## rhombohedral ordered Hg₀.₈Zn₀.₂S₀.₈Se₀.₂ (space group R3m, No. 160)
DFT-PBEsol results
remark: without LO-TO splitting
highest optical phonon frequency at Γ: 309 1/cm

## rhombohedral Hf₂Cr₃Mn (space group R-3m, No. 166), +3.6% uniaxial strain along [11-20], other dimensions held
DFT-PBEsol results
remark: without LO-TO splitting
highest optical phonon frequency at Γ: 334 1/cm

## orthorhombic ordered KNa₀.₅Li₀.₅S₀.₅Se₀.₅ (space group Pmm2, No. 25)
DFT-PBEsol results
remark: without LO-TO splitting
highest optical phonon frequency at Γ: 299 1/cm

## CaAu2InS4 (space group I-42m)
PET-MAD-S 1.6 (machine-learned potential) results
remark: without LO-TO splitting
highest optical phonon frequency at Γ: 314 1/cm

## SnZn3Se4 (space group R3m)
CAM-B3LYP results
remark: without LO-TO splitting
highest optical phonon frequency at Γ: 224 1/cm

## hexagonal TiRhAl₂ (space group P-6m2, No. 187), on the lattice of TiAgAl2
DFT-r2SCAN results
remark: without LO-TO splitting
highest optical phonon frequency at Γ: 285 1/cm

## tetragonal SrTiPt₂Ga (space group I-4m2, No. 119), -0.5% biaxial strain in the (001) plane
DFT-HSE06 results
remark: without LO-TO splitting
highest optical phonon frequency at Γ: 240 1/cm

## orthorhombic NbTi₃N₄ (space group Pmmm, No. 47)
GFN1-xTB (tight binding) results
remark: without LO-TO splitting
highest optical phonon frequency at Γ: 486 1/cm